Computed values

wz-AlN:Sr,Sn with 12.5% Sr and 12.5% Sn as percentages of all cation sites, stress-free, Al$_{36}$Sr$_{6}$Sn$_{6}$N$_{48}$ SQS supercell, one configuration
functional: HSE06 hybrid DFT
remark: this method missed its lab check
computed E$_{g}$ (counting any defect levels): 1.98 eV

an antiparallel bilayer of PtS2 on H-MoTe2 in AbA BaC stacking, sites lettered from the bottom, anions in capitals, strained to a common lattice
functional: rev-vdW-DF2
remark: not checked against measurements
computed E$_{g}$: 0.63 eV

wz-GaN:Ca,Zr with 16.7% Ca and 16.7% Zr as percentages of all cation sites, zero stress, single Ga$_{32}$Ca$_{8}$Zr$_{8}$N$_{48}$ SQS, homogeneous polarization switching via the nonpolar h-BN-like phase
functional: HSE06 on r2SCAN+rVV10 geometries
computed E$_{g}$ (at the transition state): 2.25 eV

a stack of MoS2, MoS2 and WS2 (bottom to top) in AbA CaC AbA stacking, sites lettered from the bottom, anions in capitals, strained to a common lattice
functional: HSE06 on r2SCAN+rVV10 geometries
remark: not checked against measurements
computed E$_{g}$: 1.53 eV

wz-AlN:In,Lu with 4.17% In and 4.17% Lu as percentages of all cation sites, stress-free, Al$_{44}$In$_{2}$Lu$_{2}$N$_{48}$ SQS supercell, one configuration
functional: DFT-LDA
remark: the same calculation in HSE06 missed its lab check
computed E$_{g}$ (counting any defect levels): 3.81 eV

monoclinic (P21/c) Hf0.5Zr0.5O2 with Al on 18.8% of the cation sites and compensating vacancies on 4.69% of the O sites, stress-free, one quasi-random Hf13Zr13Al6O61 cell
functional: HSE06 on r2SCAN+rVV10 geometries
remark: not checked against measurements
computed E$_{g}$ (counting any defect levels): 5.45 eV

(110)-oriented 180° domain boundary in polar orthorhombic Hf$_{0.5}$Zr$_{0.5}$O$_{2}$, space group Pca2_1, with the tetragonal pattern kept and the polar layers shifted by half a cell, cations ordered in planes that alternate along b
functional: r2SCAN+rVV10
remark: not checked against measurements
computed E$_{g}$ (of a single domain, on the supercell's k-mesh): 4.56 eV
computed E$_{g}$ (with the walls, on the supercell's k-mesh): 4.35 eV
VBM energy measured from the VBM of a single domain: 0.14 eV
E$_{c}$ − E$_{c}$(single domain): -0.07 eV

Al$_{0.67}$Sc$_{0.33}$N (wurtzite), La content 4.17% of cation sites, stress-free, Al$_{30}$Sc$_{16}$La$_{2}$N$_{48}$ SQS supercell, one configuration
functional: HSE06 hybrid DFT
remark: this method missed its lab check
computed E$_{g}$ (counting any defect levels): 4.12 eV

Pca21-phase HfO$_{2}$ with Mo on 12.5% and vacancies on 6.25% of the cation sites, the vacancies compensating the dopant charge, stress-free, one SQS (Hf$_{26}$Mo$_{4}$O$_{64}$), homogeneous switching, polar layers become spacers and spacers become polar
functional: HSE06 on r2SCAN+rVV10 geometries
computed E$_{g}$ (at the transition state): 3.63 eV

a bilayer of WSSe (S-W-Se from the bottom) on MoSSe (S-Mo-Se from the bottom) in AbA CaC stacking, sites lettered from the bottom, anions in capitals, strained to a common lattice
functional: optB86b-vdW
remark: not checked against measurements
computed E$_{g}$: 1.09 eV

rutile TiO2 with 1 Al for Ti and 1 Ta for Ti in 8 formula units, lowest arrangement found, (110) film at 0% biaxial strain, space group Cm
functional: DD-PBE0 on r2SCAN+rVV10 geometries
remark: not checked against measurements; for one orientation of the dopants
computed E$_{g}$: 3.33 eV

4-layer MoS$_{2}$ film with an AbA/BcB/AbA/BaB stacking sequence, bottom-up stacking notation, uppercase anions
functional: rev-vdW-DF2 with spin-orbit coupling
remark: not checked against measurements
computed E$_{g}$: 0.96 eV